Computed values

compound; space group; system; theory; remark; binding energy to the step (from its best terrace site to its best step site, positive if it gathers at steps) [eV]; change in the step energy per length (on moving the N from the terrace to the step) [meV/Å]; log10 of the ratio of its best step site's occupancy to its best terrace site's (dilute Boltzmann estimate at 25 °C); log10 of the ratio of its best step site's occupancy to its best terrace site's (dilute Boltzmann estimate at 200 °C); log10 of the ratio of its best step site's occupancy to its best terrace site's (dilute Boltzmann estimate at 400 °C)
cubic copper; No. 225; adsorbed N* on the (100) facet, unreconstructed, with the step along [011], on the vicinal (9 -1 1) surface with terraces 11.4 Å wide, one N per 7.6 Å of step; PBEsol; "not checked against measurements; the binding is too near zero to tell its sign"; -0.05; 7; -0.9; -0.6; -0.4